Computed values

Within HSE06+D3(BJ), a nanosheet of TiTe (titanium telluride) [P4/nmm, no. 129] (1 ML) (remark: doubtful: it includes the strain energy of another functional's geometry) is found to have a formation energy of -0.6 eV/atom.

Within PET-OMat-S+D3(BJ) (machine-learned potential), TlInCl6 [C2] is found to have a formation energy of -1.2 eV/atom.

Al$_2$O$_3$ (aluminum oxide) [P2$_1$/c, no. 14] was studied in SevenNet-0 (machine-learned potential), where its formation energy equals -3.0 eV/atom. Measurements on Al2O3 (corundum, R-3c) find a formation enthalpy of -1675.7 kJ/mol (single crystal, 298.15 K, combustion calorimetry).

Within PET-OMAD-S+D3(BJ) (machine-learned potential), AgIn$_5$Se$_8$ (silver indium selenide) [P-42m, no. 111] is found to have a formation energy of -0.4 eV/atom.

YSiTe3 [P-31m] was studied in MACE-MPA-0+D3(BJ) (machine-learned potential), where its formation energy equals -0.7 eV/atom.

Y$_3$Rh$_2$Sn intermetallic [P4/mmm, no. 123] was studied in mBEEF (remark: doubtful: it includes the strain energy of another functional's geometry), where its formation energy equals -0.9 eV/atom.

Within DFT (r2SCAN), Ta$_5$WMo$_6$ intermetallic [Immm, no. 71] is found to have a formation energy of -0.2 eV/atom.

Within r2SCAN-L, Ir$_3$Se$_2$Te$_4$ [C2/m, no. 12] (remark: doubtful: it includes the strain energy of another functional's geometry) is found to have a formation energy of -0.3 eV/atom.